First-principles data

Compound  Theory  Remark  Result
non-crystalline 55.5B₂O₃–31.9SiO₂–12.6Al₂O₃ (mol%)  r2SCAN+rVV10  a learned potential made the glass  density 2.035 g/cm³; Young's modulus 36.6 GPa; mean coordination of the cations 3.37; mean bond length 1.494 Å; formation energy -2.69 eV/atom
amorphous Si61Al33Y6 oxynitride with 28% N  r2SCAN+rVV10  a learned potential made the glass  density 2.976 g/cm³; Young's modulus 137 GPa; mean coordination of the cations 4.27; mean bond length 1.786 Å; formation energy -2.50 eV/atom
non-crystalline 86Ta₂O₅-14La₂O₃ (mol%)  r2SCAN+rVV10  a learned potential made the glass  density 7.230 g/cm³; Young's modulus 79.2 GPa; mean coordination of the cations 5.79; mean bond length 2.057 Å; formation energy -3.12 eV/atom
amorphous Si80Ti15Al5 oxide  r2SCAN+rVV10  a learned potential made the glass  density 2.374 g/cm³; Young's modulus 63.8 GPa; mean coordination of the cations 4.05; mean bond length 1.660 Å; formation energy -3.01 eV/atom
non-crystalline 41.8Al₂O₃–58.2TiO₂ (mol%)  r2SCAN+rVV10  a learned potential made the glass  density 3.511 g/cm³; Young's modulus 138 GPa; mean coordination of the cations 5.01; mean bond length 1.876 Å; formation energy -3.24 eV/atom
amorphous Al34Hf31Zr22La13 oxynitride with 13% N  r2SCAN+rVV10  a learned potential made the glass  density 6.331 g/cm³; Young's modulus 134 GPa; mean coordination of the cations 5.70; mean bond length 2.112 Å; formation energy -3.28 eV/atom
amorphous Ti80Ta20 oxide  r2SCAN+rVV10  a learned potential made the glass  density 4.924 g/cm³; Young's modulus 115 GPa; mean coordination of the cations 5.64; mean bond length 1.941 Å; formation energy -3.23 eV/atom
non-crystalline 42.8HfO₂–41.6ZrO₂–15.6Ta₂O₅ (mol%)  r2SCAN+rVV10  a learned potential made the glass  density 7.639 g/cm³; Young's modulus 126 GPa; mean coordination of the cations 6.33; mean bond length 2.083 Å; formation energy -3.49 eV/atom
amorphous La39Hf32Al29 oxide  r2SCAN+rVV10  a learned potential made the glass  density 6.546 g/cm³; Young's modulus 108 GPa; mean coordination of the cations 5.97; mean bond length 2.215 Å; formation energy -3.62 eV/atom
non-crystalline As₅₀Ge₈Se₄₂  r2SCAN+rVV10  a learned potential made the glass  density 4.451 g/cm³; Young's modulus 17.3 GPa; mean coordination 2.66; mean bond length 2.443 Å; formation energy -0.0210 eV/atom
non-crystalline AlO₁.₂₆₅N₀.₁₅₆  r2SCAN+rVV10  a learned potential made the glass  density 3.136 g/cm³; Young's modulus 174 GPa; mean coordination of the cations 4.49; mean bond length 1.819 Å; formation energy -2.99 eV/atom
a-Ni₅₅Zr₄₅  DFT-r2SCAN  a learned potential made the glass  density 7.701 g/cm³; mean coordination 12.0; mean bond length 2.817 Å; formation energy -0.331 eV/atom
non-crystalline Si₁₈Te₈₂  r2SCAN+rVV10  a learned potential made the glass  density 5.052 g/cm³; Young's modulus 17.5 GPa; mean coordination 2.48; mean bond length 2.659 Å; formation energy 0.0615 eV/atom
a-Cu₇₄Ti₂₆  DFT-r2SCAN  a learned potential made the glass  density 7.563 g/cm³; mean coordination 12.2; mean bond length 2.634 Å; formation energy 0.0275 eV/atom
non-crystalline 66.7ZrO₂–20.7Y₂O₃–12.7Al₂O₃ (mol%)  r2SCAN+rVV10  a learned potential made the glass  density 5.014 g/cm³; Young's modulus 131 GPa; mean coordination of the cations 6.09; mean bond length 2.145 Å; formation energy -3.65 eV/atom
non-crystalline 37.9Al₂O₃–48.3HfO₂–13.8SiO₂ (mol%)  r2SCAN+rVV10  a learned potential made the glass  density 5.795 g/cm³; Young's modulus 156 GPa; mean coordination of the cations 5.26; mean bond length 1.935 Å; formation energy -3.37 eV/atom
amorphous La50Hf24Lu13Zr13 oxide  r2SCAN+rVV10  a learned potential made the glass  density 7.143 g/cm³; Young's modulus 99.1 GPa; mean coordination of the cations 6.42; mean bond length 2.320 Å; formation energy -3.73 eV/atom
amorphous Al54Zr46 oxide  r2SCAN+rVV10  a learned potential made the glass  density 4.495 g/cm³; Young's modulus 154 GPa; mean coordination of the cations 5.59; mean bond length 1.993 Å; formation energy -3.44 eV/atom
non-crystalline In₁₈Te₈₂  r2SCAN+rVV10  a learned potential made the glass  density 5.741 g/cm³; Young's modulus 21.2 GPa; mean coordination 2.77; mean bond length 2.862 Å; formation energy -0.0760 eV/atom
non-crystalline 53.2ZnO-15.6In₂O₃-31.2SnO₂ (mol%)  r2SCAN+rVV10  a learned potential made the glass  density 6.360 g/cm³; Young's modulus 104 GPa; mean coordination of the cations 5.06; mean bond length 2.063 Å; formation energy -1.69 eV/atom
non-crystalline 63ZnO–30HfO₂–7SnO₂ (mol%)  r2SCAN+rVV10  a learned potential made the glass  density 7.236 g/cm³; Young's modulus 111 GPa; mean coordination of the cations 5.02; mean bond length 2.041 Å; formation energy -2.38 eV/atom
non-crystalline As₂₄Ge₂₄Se₅₂  a learned potential  -  density 4.272 g/cm³; number density 33.64 atoms/nm³; mean coordination 2.741
non-crystalline 73.4SiO₂–26.6Y₂O₃ (mol%)  a learned potential  -  density 3.529 g/cm³; number density 72.10 atoms/nm³; mean coordination of the cations 5.062
non-crystalline 26.6Al₂O₃–46.8HfO₂–26.6ZrO₂ (mol%)  r2SCAN+rVV10  a learned potential made the glass  density 6.422 g/cm³; Young's modulus 145 GPa; mean coordination of the cations 5.78; mean bond length 2.012 Å; formation energy -3.51 eV/atom